First-principles data

Formula & Space group & Method & Result \\
\hline
Bi$_{4}$As$_{3}$Se & Pm & r2SCAN+rVV10 & shortest Bi–As distance 2.81 Å; shortest Bi–Se distance 2.92 Å \\
NaPbVO5 & C2/c & DFT-r2SCAN & shortest V–O distance 1.71 Å; shortest Pb–O distance 2.05 Å; shortest Na–O distance 2.26 Å \\
CaBiNiO5 & P21/c & r2SCAN+U & separation of the two highest valence bands in the VBM spin channel 0.20 eV \\
C$_{6}$H$_{4}$F$_{2}$ & P2$_{1}$/c & r2SCAN+rVV10 & elastic stiffness C11 14.2 GPa; elastic stiffness C12 9.1 GPa; elastic stiffness C13 8.9 GPa; elastic stiffness C22 14.4 GPa; elastic stiffness C23 8.1 GPa; elastic stiffness C33 16.7 GPa \\
BeKAsO$_{4}$ & I$\bar{4}$ & DFT-r2SCAN & calculated direct band gap 5.21 eV \\
B$_{2}$I$_{4}$Br$_{2}$ & Pm & r2SCAN+rVV10 & shortest B–Br distance 1.90 Å; shortest B–I distance 2.12 Å \\
Zn$_{2}$Hg$_{2}$OF$_{6}$ & Fd$\bar{3}$m & r2SCAN shifted to the HSE06 gap & direct-transition absorption coefficient α(589 nm) 0.00 per μm; limiting efficiency of a 0.5-micrometre-thick solar cell based on the direct absorption spectrum 0.3 % \\
SrCu4Ag & F-43m & DFT-r2SCAN & V/N 16.0 Å³ per atom \\
ErAgSi & P-62m & DFT-r2SCAN & absorption cross section per particle volume (C$_{abs}$/V) for a small sphere immersed in water, 400 to 700 nm 11 μm²/μm³; absorption cross section per particle volume (C$_{abs}$/V) for a small sphere immersed in water, 700 to 1350 nm 4.0 μm²/μm³ \\
Zn$_{15}$Au & P$\bar{6}$m2 & DFT-r2SCAN & shear modulus G 33.8 GPa; Young's modulus of elasticity 90.8 GPa; Poisson's ratio ν 0.34; density ρ 8.56 g/cm^3; bulk modulus under hydrostatic loading 93.3 GPa; universal anisotropy index (5G_V/G$_{R}$ + K$_{V}$/K$_{R}$ − 6) 3.5 \\
LaWO4F & C2/m & DFT-r2SCAN & calculated smallest direct gap including spin–orbit coupling (SOC) 4.94 eV \\
Gd3AcV4O16 & C222 & DFT-r2SCAN & conduction-band density-of-states effective mass 0.92 m_e; 300 K effective density of conduction-band states N$_{C}$ 2.2e+19 cm⁻³; energy difference from the first conduction band to the next with the same spin 0.31 eV; energy separation to the opposite-spin conduction band minimum 0.04 eV; hole effective mass m$_{p}$* 3.9 m_e; density of states effective mass of holes 11 m_e \\
NdRh4B4 & P42/nmc & DFT-r2SCAN & bulk modulus B 237 GPa \\
Ru$_{3}$Nb$_{3}$Ge$_{2}$Si & P31m & DFT-r2SCAN & Nb 4d PDOS per atom integrated over occupied states 4.2; centre of gravity of the occupied Nb 4d states with respect to the Fermi energy -2.85 eV; Ru 4d PDOS per atom integrated over occupied states 7.4; centre of gravity of the occupied Ru 4d states with respect to the Fermi energy -2.95 eV; Ge 4s PDOS per atom integrated over occupied states 1.2; centre of gravity of the occupied Ge 4s states with respect to the Fermi energy -9.97 eV \\
PrMgRh & Pnma & DFT-r2SCAN & wavelength of the dip in R(λ) 700 nm; reflectance at the dip 52 % \\
Mg4InBi & P4/mmm & DFT-r2SCAN & In 5s PDOS per atom integrated over occupied states 1.6; centre of gravity of the occupied In 5s states with respect to the Fermi energy -6.15 eV; In 5p PDOS per atom integrated over occupied states 4.3; centre of gravity of the occupied In 5p states with respect to the Fermi energy -1.99 eV; Bi 6s PDOS per atom integrated over occupied states 1.9; centre of gravity of the occupied Bi 6s states with respect to the Fermi energy -11.58 eV \\